Simulation summary

At the RPBE ΔSCF on r2SCAN+rVV10 geometries level, a C atom (bonded to H, O and C, and to Ru of the surface) of intact adsorbed benzaldehyde on O(2×2)/Ru(0001) surface with hcp-site O at 1/4 ML coverage (0.99 nm⁻² coverage) (remark: its lab check passed, but had no case like this; a bond of the surface opens) shows a C 1s core-level binding energy (CLBE, Fermi-level reference, aligned to one measured peak) of 285.16 eV.
According to r2SCAN, H interstitial in amorphous In-Zn-O (In:Zn = 5:1) (realization no. 3 of the 174-atom cell) (remark: a learned potential made the glass; the activation energy is too high, to judge by measurements; corrected for the glass's own relaxation) has a percolation threshold energy for long-range hopping above the most stable site, charge state +1 of 1.16 eV.
According to ωB97M-V//ωB97X-D3(BJ), the gas-phase dissociation LiCp → Li + Cp (remark: not checked against measurements) has a bond dissociation energy at 0 K of 3.70 eV.
According to rev-vdW-DF2, an ordered monolayer of the phosphonic acid C10H6F17O3P (R-PO(OH)2 → RPO3* + H2, R = 1H,1H,2H,2H-perfluorodecyl) on bare Cu(111) (3.04 molecules per nm², 1 per cell) (remark: not checked against measurements) has a per-molecule reaction energy ΔE_r (from the uncoated surface and gaseous reactant, ΔE_r < 0 favorable) of -1.22 eV, a ΔE_rxn per unit area (vs uncoated surface + gas, negative if exothermic) of -3.7 eV/nm² and a WF of the uncoated surface of 5.06 eV.
According to ωB97M-V//ωB97X-D3(BJ), gas-phase bond cleavage in IrCl₂(OH)⁻ yielding IrCl(OH) + Cl⁻ (remark: not checked against measurements) has a 0 K dissociation energy of 2.09 eV.
According to scalar-relativistic r2SCAN, an isolated pair of neutral Se and Pt atoms (lowest electronic state found, spin-unrestricted) has a ⟨S**2⟩ at r = 0.8 Å of 0.00, a ⟨S**2⟩ at r = 0.9 Å of 0.00, a ⟨S**2⟩ at r = 1 Å of 2.01, a ⟨S**2⟩ at r = 1.1 Å of 2.01, a ⟨S**2⟩ at r = 1.2 Å of 2.01 and a ⟨S**2⟩ at r = 1.3 Å of 2.01.
At the PBEsol level, cubic GaAs (F4̄3m) (under (110)[001] shear, all other stress components relaxed) (remark: not checked against measurements; the crystal gives way abruptly) shows an engineering shear strain γ_m corresponding to the stress maximum of 29.8 %.
According to r2SCAN on r2SCAN+rVV10 geometries, Ge in place of Al at the 180° domain wall on (10-10) in wurtzite AlN (the zigzag inversion boundary IDB*, charge +1, one defect per 93 Å² of wall, wall moving held flat) (remark: not checked against measurements) has a domain-wall propagation barrier in the absence of the defect, at equal wall area of 3.110 eV.
At the LAK on r2SCAN geometries level, a Ga atom (neighbours O at 1.80, 1.83, 1.84 and 1.89 Å; nearest metal Zn at 2.69 Å; 7.51 Å from the defect) at an O vacancy holding one H (charge 0; as H on metal; the missing O was bonded to 1 Ga and 3 Zn; nearest metals Ga at 1.7 Å, Zn at 2.2 Å, Zn at 2.3 Å, Zn at 2.7 Å and Zn at 3.3 Å) in a-GaZnO (Ga:Zn = 1:5) (remark: a learned potential made the glass; it may ionize in a larger cell; this form is never the stable one in HSE06) shows an integrated s spin density within the atom's PAW sphere of 0.003 electrons, a p contribution to the atom's net spin in its projector augmented-wave (PAW) sphere of 0.003 electrons and a d-orbital spin population in the atom's PAW sphere of 0.000 electrons.
At the RPBE//r2SCAN+rVV10 level, the etch step (*O)3Si(CF3) + HCl(g) → (*O)3SiCl + CHF3(g) (HCl replacing CF3) on hydroxylated α-cristobalite SiO₂(101) (4.9 OH/nm², single silanols) (A_cell = 1.63 nm²) (remark: r2SCAN+rVV10 missed its lab check on barriers) shows an energy barrier from the adsorbed reactants to the transition state of 2.75 eV, an E(TS) − E(separated reactants) of 2.74 eV and a transition-state energy relative to the adsorbed products of 4.13 eV.
At the B2GP-PLYP-D3(BJ)//ωB97X-D3(BJ) level, the gas-phase dissociative ionization e⁻ + GaMe2(SiCl3) → GaMe(SiCl3)⁺ + CH3 + 2 e⁻ (remark: not checked against measurements) shows a thermodynamic energy threshold E_thr at 0 K of 9.51 eV.
At the HSE06 on r2SCAN geometries level, a Ga atom (with a share of the trapped electrons; neighbours O at 1.85, 1.89 and 1.90 Å; nearest metal In at 2.67 Å; 5.32 Å from the defect) at interstitial H (charge -1; as a hydroxyl; nearest metals Ga at 2.4 Å, In at 2.4 Å, In at 2.7 Å, Ga at 2.9 Å and In at 2.9 Å) in a-In–Ga–Zn–O with cation ratio In:Ga:Zn = 5:1:3 (remark: such values missed their lab check; a learned potential made the glass; the structure isn't a minimum in HSE06; metals trap two of the electrons, and in HSE06 such forms are almost never as stable as charge +1; includes a lasting rearrangement of the glass) shows a ⁷¹Ga quadrupole coupling C_Q (eQV_zz/h) of 23.1 MHz and an electric field gradient asymmetry parameter of 0.46.